Crystal  Functional  Remark  Base-10 logarithm of the desorption rate constant in s⁻¹ at 200 °C  Base-10 logarithm of the desorption rate constant in s⁻¹ at 300 °C  Base-10 logarithm of the desorption rate constant in s⁻¹ at 400 °C
SiFI₃ adspecies on the Si termination of NbSi₂(10-12)  detailed balance with unit sticking on optB88-vdW//rev-vdW-DF2  the same calculation in rev-vdW-DF2 missed its lab check on binding energies  9.2  10.5  11.4
Al/Co-terminated CoAl(110) with adsorbed Al(CH₃)F₂  detailed balance with unit sticking on optB88-vdW//rev-vdW-DF2  the same calculation in rev-vdW-DF2 missed its lab check on binding energies; some starts fell apart, so it may be short-lived  -0.4  2.7  4.9
C₂H₄ adsorption on Ru/Si-terminated CsCl-type RuSi(110)  detailed balance with unit sticking on optB88-vdW//rev-vdW-DF2  the same calculation in rev-vdW-DF2 missed its lab check on binding energies  7.3  8.8  9.9
adsorbed CH₃ on Al-terminated θ-CuAl₂(001)  detailed balance with unit sticking on RPBE//rev-vdW-DF2  the same calculation in rev-vdW-DF2 missed its lab check on binding energies  -4.1  -0.8  1.6